Calculated properties

| Compound | Space group | Functional | Average distance between P and its 6 nearest neighbours [Å] |
|---|---|---|---|
| Ca3Hg2P4 | C2/m | DFT-r2SCAN | 2.822 |